Simulation summary

formula	space group	system	functional	result
ReFeAs	P-62m, #189	-	PBE	length of lattice vector a 5.914 Å; unit-cell edge length c 3.918 Å
MgGeN2	R-3m	-	PBE	length of lattice vector a 2.992 Å; unit-cell edge length c 15.03 Å
Hf4S7O	P1, #1	Cl_S center (site 2 of 7), with 7.14% chlorine	PBEsol	length of lattice vector a 5.968 Å; lattice constant b 6.021 Å; unit-cell edge length c 6.333 Å; mean dopant–neighbour distance over the 3 closest atoms 2.637 Å; relative change in volume per atom -0.064 %
wurtzite aluminum arsenide	P6_3mc, #186	-	r2SCAN	length of lattice vector a 4.005 Å; unit-cell edge length c 6.588 Å
TaV4	-	(110)-oriented film, film thickness ~8 Å, {321}-oriented with respect to the parent cubic axes	PBE	length of lattice vector a 2.699 Å; lattice constant b 6.684 Å; z_max − z_min of the atomic positions 6.836 Å
AuSn2In2	C2, #5	Li_Au center (site 1 of 2), substituted fraction x = 1/6	r2SCAN	length of lattice vector a 6.504 Å; lattice constant b 12.03 Å; unit-cell edge length c 6.418 Å; mean dopant–neighbour distance over the 8 closest atoms 2.873 Å; relative change in volume per atom -0.026 %
ordered Sn0.5Ge0.25Si0.25	P3m1, #156	-	LDA	length of lattice vector a 4.214 Å; unit-cell edge length c 14.03 Å
W3MoSe4Te4	Cm, #8	-	PBE+D3(BJ)	length of lattice vector a 27.29 Å; lattice constant b 3.388 Å; unit-cell edge length c 5.862 Å
ordered PbGe2.5Si2.5	P3m1, #156	Bi_Pb center (site 2 of 2), substituted fraction x = 1/6	PBEsol	length of lattice vector a 4.073 Å; unit-cell edge length c 20.25 Å; mean dopant–neighbour distance over the 3 closest atoms 2.623 Å; relative change in volume per atom 0.583 %
YTaSi2	Pmc2_1, #26	Hf_Ta center, with 25% hafnium	r2SCAN	length of lattice vector a 3.801 Å; lattice constant b 5.381 Å; unit-cell edge length c 7.084 Å; mean dopant–neighbour distance over the 7 closest atoms 2.829 Å; relative change in volume per atom 1.719 %
Bi2VAsO8	C2, #5	Pb_Bi center (site 2 of 2), substituted fraction x = 1/4	PBE	length of lattice vector a 7.301 Å; lattice constant b 11.86 Å; unit-cell edge length c 5.159 Å; mean dopant–neighbour distance over the 8 closest atoms 2.503 Å; relative change in volume per atom 0.350 %
RuNiAl2	P4/mmm, #123	-3% biaxial strain in the (001) plane	PBEsol	length of lattice vector a 2.882 Å; unit-cell edge length c 5.823 Å